DFT results

According to transition-state theory on optB88-vdW//r²SCAN+rVV10 (no better than guessing on published processes), the initial uptake of MoCl5 after the inhibitor 3-hexyne (100 Pa; a full layer wherever it stays) on clean ruthenium (0001) versus OH-terminated amorphous SiO2 (4.1 OH/nm²) (precursor at 10 Pa) (remark: r2SCAN+rVV10 missed its lab check on sticking probabilities; first steps on ideal surfaces, not a film's selectivity; one patch of a glass that a learned potential made; the limits are for a further step that takes 1 s or no time; the slab has a lower form; this approach missed its lab check on selectivity; uptake on Ru(0001) is rough; uptake on SiO2 may be too low) has a lower limit of log10 of the uptake rate on Ru(0001) over that on SiO2 (250 °C) of -4.0, a lower limit of log10 of the uptake rate on Ru(0001) over that on SiO2 (400 °C) of -6.8, a lower limit of log10 of the uptake rate on Ru(0001) over that on SiO2 (550 °C) of -8.1, a upper limit of log10 of the uptake rate on Ru(0001) over that on SiO2 (250 °C) of 0.0, a upper limit of log10 of the uptake rate on Ru(0001) over that on SiO2 (400 °C) of -0.2 and a upper limit of log10 of the uptake rate on Ru(0001) over that on SiO2 (550 °C) of -0.4.